Within optB86b-vdW, the MgRuNiAl (110) surface (space group F-43m) (slab thickness = 12.6 Å) is found to have an electron work function of 4.5 eV.